Simulation summary

Compound, Theory, Os spin moment [Bohr magnetons]
rutile-type osmium dioxide, r2SCAN+D4, 0.00